DFT results

PBEsol run on tetragonal CaCu₂InS₄ (space group I4̄2m, No. 121) finished: wavenumber of the lowest-lying optical phonon at the Brillouin zone centre (negative if imaginary) = 59.35 cm⁻¹, basal-plane resistivity due to electron-phonon scattering at room temperature = 67.09 micro-ohm cm, c-axis electron-phonon resistivity at room temperature = 952.7 micro-ohm cm, λ = 0.768, conduction-electron mean free path at room temperature = 3.234 nm
PBEsol run on cubic Lu₂S₇Zr₂ (space group Fd3̄m, No. 227) (remark: doubtful: the gap is so narrow that the bands may be inverted) finished: directional harmonic mean hole mass ⟨1/mh*⟩⁻¹ = 0.242 mₑ
r2SCAN run on monoclinic As₃PSn₂Zn₂ (space group C2, No. 5) finished: V/N = 24.6 Å³ per atom
BEEF-vdW run on Pd3S (space group Cmcm) finished: formation energy per atom = -0.22 eV atom⁻¹
PBEsol run on NaCuC2 (space group P4/mmm) (remark: without LO-TO splitting) finished: top zone-centre optical mode = 1968 cm⁻¹
r2SCAN run on 2H-SiC (space group P63mc) finished: wavenumber of the lowest-lying optical phonon at the Brillouin zone centre (negative if imaginary) = 271.4 cm⁻¹, orientation-averaged phonon thermal conductivity at room temperature = 466.4 W/mK, lattice contribution to the thermal conductivity normal to the c axis at room temperature = 487.9 W/mK, c-axis component of the lattice thermal conductivity tensor at room temperature = 423.5 W/mK, average κL at room temperature (isotopically pure) = 526.1 W/mK; vs expt.: SiC (4H, P63mc): thermal conductivity 345 W/(m K) (single crystal, along c, 300 K, semi-insulating); SiC (6H, P63mc): thermal conductivity 490 W/(m K) (single crystal, in the basal plane, 300 K, high purity); SiC (phase not stated): thermal conductivity 5 W/(cm K) (approximate value)
HSE06 run on MgCd3Hg2S6 (space group P3m1), -0.8% uniaxial strain along [11-20] (remark: without LO-TO splitting) finished: top zone-centre optical mode = 367 cm⁻¹
r2SCAN run on orthorhombic Pd₂YZr (space group Amm2, No. 38) finished: unit-cell parameter a = 4.509 angstrom, unit-cell parameter b = 3.535 angstrom, unit-cell edge length c = 10.29 angstrom, density = 7.957 g/cm^3, mean NN distance = 2.815 angstrom
HSE06 run on cubic GaN, biaxially strained by -1.6% in the (001) plane finished: computed minimum vertical band gap = 3.060 eV; vs expt.: unstrained GaN (cubic, F-43m): band gap 3.23 eV (300 K)
r2SCAN run on InGaAlN3 (space group P3m1), +2% uniaxial strain along [0001] finished: V/N = 12.6 Å³ per atom
PBEsol run on LaSc2O4I (space group P4/mmm) finished: formation energy per atom = -3.11 eV atom⁻¹
r2SCAN run on LuNi2B2C (space group I4/mmm), +1% uniaxial strain along [001] finished: V/N = 10.5 Å³ per atom